Calculated properties

Task: estimate the PBEsol result for hexagonal FrYO₂ (space group #194) (remark: without LO-TO splitting).
Answer: highest-frequency Γ mode without LO–TO splitting 477 cm^-1

Task: estimate the HSE06 result for a neutral In vacancy (site 3 of 3) in tetragonal Sc₂RhIn₈ (space group #123) (33-atom cell, μi = μi(pure element)) (remark: doubtful: it includes the strain energy of another functional's geometry).
Answer: E_form 1.2 eV

Task: estimate the r²SCAN result for a neutral La-on-Ru antisite (site 1 of 3) in La2Ru3RhGe4 (space group P-4m2) (30-atom cell).
Answer: average outward movement of the atoms coordinating the defect site 0.368 angstrom and largest displacement of a host atom 0.381 angstrom

Q: What does PBEsol+D3(BJ) give for a (001)-oriented monoclinic CaBi₂O₄ surface (space group #12) (18.3 Å thick layer) (remark: doubtful: it includes the strain energy of another functional's geometry)?
A: The specific surface energy is 0.5 J m-2.

Task: estimate the HISS+SOC result for a (112̄0)-oriented trigonal InGa₃P₃Sb surface (space group #156) (8.1 Å thick layer) (remark: doubtful: it includes the strain energy of another functional's geometry).
Answer: specific surface energy 0.6 J m-2

Q: What does rVV10 give for a (0001)-oriented rhombohedral MoPd₂ surface (space group #166) (6.7 Å thick layer)?
A: The work function Φ is 4.5 eV.

Task: estimate the WC result for a neutral Co vacancy (next to 11 Co and 1 Cu) in Co8Cu (space group I4/mmm) (27-atom cell, Cu-rich) (remark: doubtful: it includes the strain energy of another functional's geometry).
Answer: E_form 2.2 eV

Q: What does HSE06+D3(BJ) give for a 2D sheet of monoclinic NbWS₃Se (space group #11) (1L) (remark: doubtful: it includes the strain energy of another functional's geometry)?
A: The formation energy from the elements is -0.9 eV per atom.

Task: estimate the PBEsol result for orthorhombic RhGeO₄ (space group #65).
Answer: θD from the mean sound velocity 626.7 K

Q: What does mBEEF give for neutral antisite La on the Pt sublattice (site 1 of 2) in orthorhombic La₅Pt₂Sn (space group #69) (cell size N_atoms = 32)?
A: The N(E) within ~0.4 eV of EF is 0.978 states/eV per atom.

Task: estimate the HSE06 result for a neutral Pt vacancy in Mg4Rh2PtAu (space group R-3m) (32-atom cell).
Answer: N(E) within ~0.4 eV of EF 0.195 states/eV per atom

Task: estimate the PBEsol result for La3Pd2Ge2 (space group Immm).
Answer: N(E) within ~0.4 eV of EF 0.856 states/eV per atom

Q: What does PBEsol give for N replacing O in tetragonal LaNbPO (space group #129) (1 of 8 replaced)?
A: The N(E) within ~0.4 eV of EF is 0.401 states/eV per atom.

Task: estimate the optB88-vdW result for orthorhombic Co₄BC (space group #43).
Answer: N(E) within ~0.4 eV of EF 1.101 states/eV per atom

Q: What does SCAN0 give for a neutral Ni vacancy in orthorhombic NiTeO₄ (space group #74) (cell size N_atoms = 24) (remark: not the ground state)?
A: The calculated largest gap near EF is 3.126 eV, the calculated energy gap between occupied and unoccupied states is 3.126 eV, the net magnetic moment of the simulation cell (spin only) is 4 μB and the largest on-site spin moment is 1.766 μB.

Task: estimate the PBEsol result for a (100)-oriented tetragonal SrCuZnGe₂ surface (space group #129) (8.6 Å thick layer) (remark: doubtful).
Answer: N(E) within ~0.2 eV of EF 0.479 states/eV per atom

Q: What does TM give for monoclinic SnBiSe₃ (space group #11)?
A: The N(E) within ~0.2 eV of EF is 0.384 states/eV per atom.

Q: What does LDA give for a (101)-oriented tetragonal Zr₄RuRh surface (space group #123) (15.6 Å thick layer) (remark: doubtful: it includes the strain energy of another functional's geometry)?
A: The specific surface energy is 2.2 J m-2.

Q: What does SevenNet-l3i5 (machine-learned potential) give for tetragonal Ni₄ZrTi₃ (space group #139)?
A: The elastic constant C11 is 170.0 GPa, the elastic constant C12 is 145.1 GPa, the elastic constant C13 is 126.1 GPa, the elastic constant C33 is 143.6 GPa, the elastic constant C44 is -58.11 GPa and the maximum phonon frequency at Γ (simulation cell) is 275.3 cm^-1.

Task: estimate the PBEsol result for Rh replacing Nb (12-fold site) in tetragonal Nb₅Te₄ (space group #87) (1 of 15 replaced).
Answer: N(E) within ~0.4 eV of EF 0.534 states/eV per atom

Task: estimate the PBEsol result for the (001) surface of YPt4Ge (space group Pmma) (13.7 Å film).
Answer: work function Φ 3.9 eV

Task: estimate the r²SCAN result for neutral antisite Ac on the Cs sublattice in rhombohedral CsAcS₂ (space group #160) (cell size N_atoms = 28).
Answer: average outward movement of the atoms coordinating the defect site -0.209 angstrom and largest displacement of a host atom 0.233 angstrom

Task: estimate the r2SCAN+D3(BJ)-ATM result for monoclinic In₃AlP₃As (space group #8).
Answer: calculated largest gap near EF 1.387 eV and calculated energy gap between occupied and unoccupied states 1.387 eV

Task: estimate the EV93 result for the (010) surface of Sc3Cu (space group Pnma) (4.3 Å film).
Answer: work function Φ 2.7 eV

Q: What does HSE06 give for Cu replacing Ir in hexagonal Mo₂Ir₃Rh₃ (space group #187) (1 of 9 replaced)?
A: The N(E) within ~0.4 eV of EF is 0.572 states/eV per atom.

Task: estimate the LDA result for a (112̄0)-oriented hexagonal Sc₄InGeC₂ surface (space group #187) (8.2 Å thick layer) (remark: doubtful: it includes the strain energy of another functional's geometry).
Answer: specific surface energy 1.6 J m-2

Task: estimate the SevenNet-l3i5 (machine-learned potential) result for FeCo6Ga3 (space group P21/m) (remark: without LO-TO splitting).
Answer: highest-frequency Γ mode without LO–TO splitting 280 cm^-1

Task: estimate the PBEsol result for orthorhombic VCr₃Al₅ (space group #44).
Answer: mass density 4.609 g/cm^3, average nearest-neighbor distance ⟨dNN⟩ 2.478 angstrom, length of lattice vector a 3.881 angstrom, b-axis lattice constant 7.933 angstrom, c-axis length 8.001 angstrom and V–neighbour distance averaged over the 12 closest atoms 2.758 angstrom

Q: What does r2SCAN+D3(BJ) give for a neutral Se vacancy (3-fold site) in rhombohedral tin sesquiselenide (space group #166) (cell size N_atoms = 35)?
A: The N(E) within ~0.4 eV of EF is 0.332 states/eV per atom.

Task: estimate the PBEsol result for tetragonal Sn₃AsTe₂ (space group #139).
Answer: formation energy from the elements -0.2 eV per atom

Q: What does PET-OMat-S (machine-learned potential) give for monoclinic Sb₅Se₅S₂ (space group #12)?
A: The cell volume per atom is 28 A^3/atom.

Task: estimate the LDA result for Y substituting for Ca in Ca2CuO3 (space group Immm) (25% Y).
Answer: N(E) within ~0.4 eV of EF 0.225 states/eV per atom